According to r2SCAN+rVV10, Sr2Sc2Sb2S (I4/mmm, #139) has an average Sr Bader charge of 1.38 e, an average Sc Bader charge of 1.48 e, an average Sb Bader charge of -2.00 e and an average S Bader charge of -1.72 e.
At the r2SCAN level, Mn2Pd3Pt2 (C2/m, #12) shows an average Mn Bader charge of 1.00 e, an average Pd Bader charge of -0.25 e and an average Pt Bader charge of -0.63 e.
According to r2SCAN, CsRb2ZnF6 (P21/c) has an average Cs Bader charge of 0.94 e, an average Rb Bader charge of 0.91 e, an average Zn Bader charge of 1.70 e and an average F Bader charge of -0.74 e.
At the r2SCAN+U+rVV10 level, K3PbMn2Cl9 (P-3m1, #164) shows an average K Bader charge of 0.90 e, an average Pb Bader charge of 1.34 e, an average Mn Bader charge of 1.46 e and an average Cl Bader charge of -0.77 e.
According to r2SCAN, Y3Pt2Si3 (Cmcm, #63) has an average Y Bader charge of 1.72 e, an average Pt Bader charge of -1.80 e and an average Si Bader charge of -0.51 e.
According to r2SCAN, TaNbCo2Sn2 (Pm, #6) has an average Ta Bader charge of 1.19 e, an average Nb Bader charge of 1.13 e, an average Co Bader charge of -1.06 e and an average Sn Bader charge of -0.10 e.
At the r2SCAN level, Sc4Co2NiIr (R-3m) shows an average Sc Bader charge of 1.51 e, an average Co Bader charge of -1.09 e, an average Ni Bader charge of -1.53 e and an average Ir Bader charge of -2.31 e.
At the r2SCAN level, InNbSeS (P3m1) shows an average In Bader charge of 0.36 e, an average Nb Bader charge of 1.50 e, an average Se Bader charge of -0.84 e and an average S Bader charge of -1.02 e.
At the r2SCAN+rVV10 level, GaRhSe3 (Pnma, #62) shows an average Ga Bader charge of 1.05 e, an average Rh Bader charge of 0.37 e and an average Se Bader charge of -0.47 e.
At the r2SCAN level, ZrCoCuAl (F-43m) shows an average Zr Bader charge of 1.44 e, an average Co Bader charge of -1.30 e, an average Cu Bader charge of -1.13 e and an average Al Bader charge of 0.99 e.
According to r2SCAN, Zr3FeIr2ZnAl2 (Amm2, #38) has an average Zr Bader charge of 1.59 e, an average Fe Bader charge of -1.81 e, an average Ir Bader charge of -2.55 e, an average Zn Bader charge of -0.27 e and an average Al Bader charge of 1.20 e.
According to r2SCAN+U, MgMnGaO4 (P4122, #91) has an average Mg Bader charge of 1.75 e, an average Mn Bader charge of 1.83 e, an average Ga Bader charge of 1.98 e and an average O Bader charge of -1.39 e.
At the r2SCAN level, β-potassium chromate shows an average K Bader charge of 0.88 e, an average Cr Bader charge of 2.15 e and an average O Bader charge of -0.98 e.
At the r2SCAN+rVV10 level, Bi3Se4 (R-3m) shows an average Bi Bader charge of 0.99 e and an average Se Bader charge of -0.74 e.
According to r2SCAN+rVV10, In3Se (R-3m, #166) has an average In Bader charge of 0.31 e and an average Se Bader charge of -0.92 e.
According to r2SCAN, Ba2Zn4GaAl3 (P-4m2) has an average Ba Bader charge of 1.18 e, an average Zn Bader charge of -0.75 e, an average Ga Bader charge of -0.34 e and an average Al Bader charge of 0.33 e.